Computed values

| compound | space group | method | heat of formation [eV per atom] | expt. |
|---|---|---|---|---|
| MgWO4 | C2/m | r²SCAN | -2.6 | MgWO4 (P2/c): formation enthalpy -2.622 eV/atom |
| GaN | Fm-3c | r²SCAN | -0.4 | GaN (P63mc): formation enthalpy -37.7 kcal/mol (standard heat of formation extracted from N2 equilibrium pressure curve, equilibrium N2 pressure) |
| ordered Ta0.5Nb0.5OI2 | P1 | r2SCAN+rVV10 | -1.5 | - |
| Rh3AlBi2 | P6_3/mcm | r²SCAN | -0.2 | - |
| Be2SiO4 | Pc | r²SCAN | -2.9 | Be2SiO4 (R-3): formation enthalpy -2145.6 kJ/mol (298 K) |
| MgInN2 | I-42d | r2SCAN+rVV10 | -0.1 | - |
| ScTa2CN2 | R-3m | revTPSS | -1.4 | - |
| CoRu3Sb9Te3 | R-3 | r²SCAN | -0.3 | - |
| Ag2Hg3Ga2S2Cl6 | P-1 | HSEsol | -0.8 | - |
| Fe3Ni2 | R-3m | r²SCAN | 0.0 | - |
| Bi3SbS6 | Pc | r2SCAN+rVV10 | -0.1 | - |
| 2H-TaSe2 | P6_3/mmc | optB86b-vdW | -0.8 | - |
| MgTi3Ta2N6 | C2/m | PBEsol | -1.6 | - |
| Ni(ClO3)2 | P21 | r2SCAN+U | -0.3 | - |
| Pt2HgIn3 | Pn-3m | r2SCAN+rVV10 | -0.4 | - |
| Co2InP | Pmmn | PBEsol | -0.5 | - |